α-cristobalite SiO₂(101) with a single-silanol surface concentration of 4.9 × 10¹⁴ cm⁻², reaction O-H* + SiF4 → O-SiF3* + HF (first ligand exchange), slab area 1.63 nm² per cell by transition-state theory on rev-vdW-DF2//r²SCAN+rVV10 (remark: r2SCAN+rVV10 missed its lab check on barriers) -> base-10 log of the elementary-step rate constant, in s⁻¹, from the adsorbed initial state at 300 °C 4.8, base-10 log of the elementary-step rate constant, in s⁻¹, from the adsorbed initial state at 400 °C 5.6
In-Ga-Zn oxide (amorphous, 1:4:1 metal atomic ratio), O atom (neighbours Ga at 1.83 Å (which has 4 O), Zn at 1.88 Å (4 O), In at 2.15 Å (6 O)), quenched, defect-free, sample ID 8, 1 eV broadening applied, energy calibrant: measured ZnO peak by LAK with a full core hole on r²SCAN geometries (remark: not checked against measurements; a learned potential made the glass) -> X-ray absorption cross-section σ at O K-edge peak 1 of 4 1.10 Mb, X-ray absorption cross-section σ at the 2nd of 4 O K-edge peaks 0.94 Mb, maximum cross-section of the 3rd of 4 peaks in the O K-edge absorption spectrum 0.92 Mb, photoabsorption cross-section σ at O K-edge peak 4 of 4 0.38 Mb
fluorinated m-HfO₂(-111) (18.3 F/nm²), one impact of a neutral 25 eV Kr atom, normally incident, aimed 1.14 Å from F at height 1.0 Å and 1.30 Å from Hf at depth 0.5 Å, substrate temperature 0 K, depths relative to the highest substrate atom, negative above it by r²SCAN molecular dynamics (remark: the total energy wasn't well conserved; one trajectory, not a mean) -> kinetic energy of the projectile at t = 1.3 fs 25.02 eV, kinetic energy of the projectile at t = 9.8 fs 24.91 eV, kinetic energy of the projectile at t = 18.4 fs 23.79 eV, kinetic energy of the projectile at t = 27.1 fs 19.54 eV, kinetic energy of the projectile at t = 38.7 fs 13.97 eV, kinetic energy of the projectile at t = 52.8 fs 5.86 eV
cubic silicon carbide (space group F-43m), O interstitial at the Si-core 90° Shockley partial dislocation, Burgers vector 1/6⟨112⟩, line along ⟨110⟩, glide plane (111), core structure: glide set, with the double-period reconstruction, one defect per 12.3 Å of line by r2SCAN -> d_min(O–X) in bulk, X = any neighboring atom, charge state 0 1.40 angstrom, Lowdin charge of O, bulk defect in charge state 0 -0.58 e, relaxation volume in the bulk, charge state 0 10.3 Å^3